Computed values

## (11-20) Ru2CoNi surface (R-3m), 7.8 Å film
MACE-MPA-0 (machine-learned potential) results
surface energy: 2.43 J m⁻²

## In3NPSb (Cm), neutral Sb vacancy (site 2 of 2), 36-atom cell
OFR2 results
electronic DOS in a window of about ±0.4 eV centered on the Fermi energy: 0.167 states/eV per atom

## Ba5Ca (P4/mmm), neutral Ba vacancy (V_Ba) (next to 8 Ba), 24-atom cell
r2SCAN+SOC results
electronic DOS in a window of about ±0.4 eV centered on the Fermi energy: 1.545 states/eV per atom

## Rb2Al2Se3S (P1)
DFT-PBEsol results
electron band mass: 0.27 m0

## ScInGa2O6 (Imm2)
MACE-MPA-0 (machine-learned potential) results
volume per atom: 11.7 Å³ per atom

## Ir2Rh3 (P-1), neutral Ir vacancy (next to 5 Ir and 7 Rh), 30-atom cell
DFT (LDA) results
electronic DOS in a window of about ±0.4 eV centered on the Fermi energy: 1.205 states/eV per atom

## (100) Mg5Zr4 surface (I4/mmm), 9.8 Å film
WC results
work function: 2.69 eV

## In2GaN3 (P-4m2), neutral In vacancy (site 2 of 3), 48-atom cell
DFT-r2SCAN results
net spin magnetic moment per cell: 3 μ_B
largest local magnetic moment (spin contribution): 0.718 μ_B

## Mg5AgZn2 (Fmmm), neutral Mg vacancy (V_Mg) (14-fold site), 32-atom cell
DFT-r2SCAN results
average nearest-neighbor outward relaxation at the defect site: -0.038 Å
largest displacement of a host atom: 0.163 Å

## NbWMo2 (P4/mmm), neutral W vacancy (V_W), 32-atom cell, from the pure elements
DFT-PBEsol results
energy of formation: 4.50 eV

## In8Al, (100) film, about 10 Å thick, with Pb for the outermost In
DFT-r2SCAN results
work function: 3.80 eV

## (110) MgSc3Au2 surface (P4/mmm), 9.7 Å film
DFT-PBEsol results
electronic DOS in a window of about ±0.2 eV centered on the Fermi energy: 1.100 states/eV per atom

## Cd2Hg3STe4 (Cm)
Stillinger-Weber (force field) results
volume per atom: 31.8 Å³ per atom

## (110) Pd2Au3CuSn6 surface (C2/m), 8.2 Å film
DFT-HSE06 results
electronic DOS in a window of about ±0.2 eV centered on the Fermi energy: 0.408 states/eV per atom

## Rb3K2CuAs2 (R-3m)
DFT-PBEsol results
remark: doubtful
average high-frequency dielectric constant: 6.573
mean long-wavelength refractive index: 2.564

## Hf2TiSSe5 (P3m1), Br substitutional on S (Br_S), 1 in 4
DFT (LDA) results
remark: doubtful: it includes the strain energy of another functional's geometry
ΔE_sub: 0.06 eV